{"formula": "monoclinic Pd4CuIn(100)", "sg": "C2/m, no. 12", "case": "12.5 Å thick", "xc": "LDA", "E_vac − EF [eV]": 4.69}
{"formula": "cubic MgPd2Cu(110)", "sg": "Fm-3m, no. 225", "case": "10.7 Å thick", "xc": "PBEsol", "E_vac − EF [eV]": 4.38}
{"formula": "tetragonal Pd2AgGa(110)", "sg": "P4/mmm, no. 123", "case": "8.2 Å thick", "xc": "PBEsol", "E_vac − EF [eV]": 4.71}
{"formula": "tetragonal Ag4Sn(110)", "sg": "I4/m, no. 87", "case": "4.6 Å thick", "xc": "MS-PBEl", "E_vac − EF [eV]": 3.86}
{"formula": "tetragonal RhAu2Zn3(110)", "sg": "P4/mmm, no. 123", "case": "8.6 Å thick", "xc": "LDA", "E_vac − EF [eV]": 4.98}
{"formula": "orthorhombic CaZn2GaAl(100)", "sg": "Imm2, no. 44", "case": "12.2 Å thick", "xc": "r2SCAN+rVV10", "E_vac − EF [eV]": 4.07}
{"formula": "rhombohedral ordered SrMg0.5Zn0.5(11-20)", "sg": "R3m, no. 160", "case": "4.7 Å thick", "xc": "v2-sregTM", "E_vac − EF [eV]": 2.78}
{"formula": "tetragonal WFe2Al(110)", "sg": "P4/mmm, no. 123", "case": "16.1 Å thick", "xc": "MS-B86bl", "E_vac − EF [eV]": 4.68}
{"formula": "Ta2CSb2", "sg": "R-3m", "case": "sheet, 2 layers", "xc": "MS-B86bl", "remark": "doubtful", "E_vac − EF [eV]": 4.35}
{"formula": "orthorhombic LaZn2GaGe(010)", "sg": "Imm2, no. 44", "case": "6.4 Å thick", "xc": "r2SCAN", "E_vac − EF [eV]": 4.04}
{"formula": "tetragonal YNi2Zn4(001)", "sg": "P42/mnm, no. 136", "case": "4.0 Å thick", "xc": "r2SCAN", "E_vac − EF [eV]": 4.17}
{"formula": "Ti2NiAl3", "sg": "P63/mmc", "case": "(10-10) surface, 8.8 Å film", "xc": "LDA", "remark": "doubtful", "E_vac − EF [eV]": 4.10}
{"formula": "ZrTaW2C4", "sg": "P21/m", "case": "(010) surface, 7.8 Å film", "xc": "r2SCAN+SOC", "E_vac − EF [eV]": 3.97}
{"formula": "TiRuRhZn", "case": "(110)-oriented film, around 8 angstroms thick, outermost rhodium swapped out for nickel", "xc": "HSE06", "E_vac − EF [eV]": 4.34}
{"formula": "NiAuSnSb", "sg": "P3m1", "case": "(11-20) surface, 6.2 Å film", "xc": "LDA", "E_vac − EF [eV]": 4.75}
{"formula": "CaPtP", "sg": "P-6m2", "case": "(11-20) surface, 10.0 Å film", "xc": "PBEsol", "E_vac − EF [eV]": 4.09}